With r2SCAN+rVV10, against HSE06's band edges, we obtain for interstitial H in Be2GaAlSbAsTe2 (P21) a deepest defect energy level (above the VBM or below the CBM, whichever is closer) of 0.45 eV, a donor level below the CBM of 1.29 eV, an acceptor level position above E$_v$ of 0.45 eV and a formation energy of interstitial H⁺ with the Fermi level at the valence band maximum of 1.36 eV.

With r2SCAN+rVV10, we obtain for Sr$_3$Sn$_4$As$_4$ (C2/m, monoclinic) a shear modulus of 25 GPa and a Young's modulus E of 64 GPa.

Calculations on Mg5Tl2In12Si5As4P20 (I-4) with r2SCAN yield a net spin moment of 0.0 μ_B/atom.

Calculations on K8Na7RuC16 (Pm) with r2SCAN0 yield a calculated bandgap of 3.7 eV.

With r2SCAN+rVV10, we obtain for NaLiMgSnSe4 (I-4) a shear modulus of 9 GPa and a Young's modulus E of 24 GPa.

With r2SCAN, we obtain for BaLa$_6$Hf$_{14}$N$_{21}$ (P$\bar{3}$, trigonal) a net spin moment of 0.0 μ_B/atom.

With r2SCAN+rVV10, we obtain for 1T-VSe2 (P-3m1) a sliding energy barrier of 2.62 meV/Å^2 and a sliding energy barrier (higher value if there are two interlayer gaps) of 2.62 meV/Å^2.

With r2SCANh, we obtain for La11AgTa4O28 (P2/m) a net spin moment of 0.0 μ_B/atom.

Calculations on V$_{16}$Si$_{16}$As$_{15}$Te (P4mm, tetragonal) with r2SCAN yield a net spin moment of 0.0 μ_B/atom.

With the study of a defect (r2SCAN, against HSE06's band edges, with one trapped carrier's self-interaction removed), we obtain for Cu replacing Ga in Zn$_2$GaPN$_4$ (Pm, monoclinic) an E$_{form}$ (mid-gap Fermi level, growth conditions favoring the defect) of 2.66 eV.

Calculations on BiCuCl$_4$(110) surface (P4$_1$22, tetragonal) (slab: large) with the study of adsorption in HSE06+D4 (starting from r2SCAN's structures) yield a CO adsorption energy (HSE06+D4) of -0.68 eV.

With r2SCAN+U ΔSCF, scaled to measurement, we obtain for SrCaBN2F (R3m) (remark: in a strongly distorted host) a predicted lowest Ce³⁺ 4f → 5d excitation energy of 2.99 eV.

With HSE06, we obtain for MgSc$_8$(SH)$_6$Se$_2$S$_8$ (C2, monoclinic) a calculated bandgap of 2.6 eV.

With HSE06, we obtain for YCdTiO$_4$F (Pnma, orthorhombic) a net spin moment of 0.0 μ_B/atom.

Calculations on Li$_2$CuPO$_4$ (Pmn2$_1$, orthorhombic) with derived from HSE06, and from the study of self-trapping (r2SCAN, with the carrier's self-interaction removed), with any spin-orbit correction yield a calculated band gap (including any spin-orbit correction) minus the self-trapped hole level depth of 2.02 eV.

With r2SCAN, we obtain for GaZr$_3$Sn$_3$NbTe$_4$ (C2, monoclinic) a density of 7.74 g/cc, an energy relative to competing phases of 79 meV atom⁻¹, an E$_{coh}$ of 4.40 eV per atom and a D(E$_F$) of 0.31 per eV per atom.

With r2SCAN+rVV10, we obtain for a neutral vacancy on the In sublattice in LiIn$_5$Se$_8$ (P$\bar{4}$2m, tetragonal) (indium chemical potential at its upper limit) a formation energy E$_f$ of 3.6 eV.

Calculations on the (010) surface of La2RuVO6 (P21/c) with r2SCAN yield a VBM depth below vacuum of 3.9 eV.

With r2SCAN, we obtain for Y$_2$AlSi$_2$ (P4/mbm, tetragonal) a formation energy from the elements of -0.8 eV per atom.

With r2SCAN+rVV10, we obtain for Nb$_2$PS$_2$ (P6$_3$/mmc, hexagonal) a B$_0$ of 74 GPa.

With HSE06, we obtain for orthorhombic bismuth metasilicate (Cmc2$_1$, orthorhombic) a calculated min. direct gap of 4.02 eV and a calculated fundamental gap including spin–orbit effects of 3.68 eV.

Calculations on Cs16Ag7Bi8InBr48 (Fm-3m) with HSEsol yield a formation energy from the elements of -1.2 eV per atom.

With r2SCAN, we obtain for TlMg$_7$RhSn$_{15}$O$_{40}$(120) surface (Pm, monoclinic) a surface formation energy of 0.9 J/m^2.

Calculations on Be$_2$Si$_5$O$_{12}$ (C2, monoclinic) with r2SCAN yield a B$_0$ of 65 GPa.